r2SCANh gives Mg16Zn8TeSe15S8 in P1, no. 1 a volume per atom of 24.0 Å³/atom.
r2SCAN predicts that Mg3Al2 in P4_132, no. 213 has a ΔEf of -0.02 eV atom⁻¹.
r2SCAN+rVV10 gives Sc4S3 in Cmmm, no. 65 a shear modulus of 56 GPa and a Young modulus of 140 GPa.
HSEsol gives Cs12Pb11ZnBr24Cl12 in P1, no. 1 a ΔEf of -1.47 eV atom⁻¹.